{"formula": "w-AlN", "case": "substitutional Pt impurity at the Al site, charge -3, atom: Al with 4 N at 1.88 to 1.99 Å and 1 Pt at 2.45 Å, 2.4 Å from the defect", "xc": "PBEsol ΔSCF on r2SCAN geometries", "remark": "such values missed their lab check, which had only other elements", "core-level Al 2p binding-energy shift (relative to the perfect crystal) [eV]": -1.71}
{"formula": "α-Al2O3", "sg": "R-3c, no. 167", "case": "complex formed by a substitutional N impurity at the O site and a substitutional N impurity at the O site, charge 0, atom: Al with 4 O at 1.80 to 2.19 Å and 2 N at 1.82 to 1.95 Å, 1.8 Å from the defect", "xc": "r2SCAN ΔSCF", "remark": "such values missed their lab check, which had only other elements", "core-level Al 2p binding-energy shift (relative to the perfect crystal) [eV]": -0.86, "initial-state part of the Al 2p shift (relative to the perfect crystal) [eV]": -0.75, "final-state (screening) part of the Al 2p shift (relative to the perfect crystal) [eV]": -0.11}